DFT results

Y5Pt4 in C2/m by SG4 -> N(E) within ~0.4 eV of E_F 0.717 states/eV per atom
RhSn2 in I4/mcm by r2SCAN+rVV10+SOC -> N(E) within ~0.4 eV of E_F 0.354 states/eV per atom
bcc chromium, Pt on a lattice site (Pt_{Cr}), 1 out of 32 by DFT-PBEsol (remark: doubtful) -> N(E) within ~0.4 eV of E_F 0.747 states/eV per atom, degree of spin polarisation around E_F 6.07 %, net spin magnetization integrated over the cell 1.605 μ_B, maximum spin magnetic moment on a single atom 0.628 μ_B
MnIr4Ga3 in I4/mmm, Co at the Mn position (Co_{Mn}), 1 out of 4 by DFT-PBEsol -> N(E) within ~0.4 eV of E_F 0.411 states/eV per atom, degree of spin polarisation around E_F 16.99 %, net spin magnetization integrated over the cell 15.68 μ_B, maximum spin magnetic moment on a single atom 3.561 μ_B
FePt2Ni in P4/mmm, Sn at the Ni position (Sn_{Ni}), 1 out of 8 by MS1 -> N(E) within ~0.4 eV of E_F 0.684 states/eV per atom, degree of spin polarisation around E_F -58.52 %, maximum spin magnetic moment on a single atom 3.381 μ_B
CsYbCoS3 in Cmcm by DFT (LDA) -> N(E) within ~0.4 eV of E_F 1.801 states/eV per atom, degree of spin polarisation around E_F -6.76 %, maximum spin magnetic moment on a single atom 0.460 μ_B
MoSi2-type Ti2Pd, Au at the Pd position (Au_{Pd}), 1 out of 9 by r2SCAN+SOC -> N(E) within ~0.4 eV of E_F 0.713 states/eV per atom
ScPt2Zn3 in P6/mmm, Hf substituting for Sc, 1 in 6 by hybrid DFT (HSE06) -> N(E) within ~0.4 eV of E_F 0.398 states/eV per atom
NiAs-type aluminum arsenide by hybrid DFT (HSE06) -> N(E) within ~0.4 eV of E_F 0.148 states/eV per atom
TaMoN in P4/nmm, Mg at the Mo position (Mg_{Mo}), 1 out of 8 by TASK -> N(E) within ~0.4 eV of E_F 0.298 states/eV per atom
ZrSnS2Te2 in P3m1, Ga at the Sn position (Ga_{Sn}) (next to 6 S), 1 out of 8 by HSE06+D3(BJ) -> N(E) within ~0.4 eV of E_F 0.195 states/eV per atom
Sc3InC in R-3m by OFR2 (remark: doubtful: the average over energy may be far from the value at the Fermi level itself, and can even change the other way) -> N(E) within ~0.4 eV of E_F 0.248 states/eV per atom
Ca2Ru2O7 in I41/amd, As at the Ru position (As_{Ru}), 1 out of 8 by DFT-PBEsol -> N(E) within ~0.4 eV of E_F 0.633 states/eV per atom
Ti7TaC4 in R3m, Zr at the Ta position (Zr_{Ta}), 1 out of 4 by DFT-PBEsol -> N(E) within ~0.4 eV of E_F 0.548 states/eV per atom
ZrCo6Ge6 in Immm by DFT-PBEsol -> N(E) within ~0.4 eV of E_F 0.732 states/eV per atom
GeSi3C3Sn in P3m1, neutral vacant Sn site (Va_{Sn}) (site 1 of 2), simulation box of 48 atoms by GFN1-xTB (tight binding) -> N(E) within ~0.4 eV of E_F 0.218 states/eV per atom